Calculated properties

Q: What does DFT-PBEsol give for Ni7 Ta1 (#139)?
A: The calculated band gap is 0.0 eV.

Task: estimate the DFT-r2SCAN result for SnSi7 (I-42m) (remark: without LO-TO splitting).
Answer: top zone-centre optical mode 506 cm⁻¹

Task: estimate the Stillinger-Weber (force field) result for Se2 Te1 Zn3 (#119).
Answer: G_VRH 31.08 GPa, Young's modulus E in the Hill approximation 81.80 GPa, C11 132.2 GPa, C12 45.40 GPa, C13 54.66 GPa and C33 97.09 GPa

Task: estimate the DFT-PBEsol result for Ru2 Ta3 W3 (#71).
Answer: lowest Γ-point phonon frequency excluding acoustic modes (imaginary reported as negative) 70.02 cm⁻¹

Task: estimate the DFT-HSE06 result for MnFe8Co3Ni4 (P4mm).
Answer: total magnetic moment per atom 2.2 μ_B/atom

Q: What does DFT-HSE06 give for Cr1 N4 V2 W1 (#65) (remark: doubtful: the average over energy may be far from the value at the Fermi level itself, and can even change the other way)?
A: The electronic DOS in a window of about ±0.2 eV centered on the Fermi energy is 0.138 states/eV per atom and the spin polarisation of the electronic states near the Fermi level is -14.92 %.

Task: estimate the DFT-PBEsol result for Cl4 F1 In2 Ti1 (#123).
Answer: total magnetic moment per atom 0.1 μ_B/atom

Task: estimate the MVS result for Zr8Au4Zn3Hg (Immm).
Answer: electronic DOS in a window of about ±0.4 eV centered on the Fermi energy 0.896 states/eV per atom

Q: What does BEEF-vdW give for Co5 Ni3 Pt2 (#156) (at 10 GPa)?
A: The total magnetic moment per atom is 1.1 μ_B/atom.

Task: estimate the DFT-PBEsol result for Al2 As4 Ra2 Sr1 (#12) (on the lattice of Ba2SrAl2As4) (remark: doubtful: the gap is so narrow that the bands may be crossed or inverted).
Answer: calculated band gap 0.0 eV

Task: estimate the DFT-HSE06 result for Br1 I5 K2 V1 (#107).
Answer: largest atomic spin magnetic moment 1.189 μ_B

Q: What does BLYP give for Rh1 Ti2 (#139) (+3% uniaxial strain along [001])?
A: The electronic DOS in a window of about ±0.2 eV centered on the Fermi energy is 0.498 states/eV per atom and the mean Fermi velocity ⟨vF⟩ is 4.056 10⁵ m/s.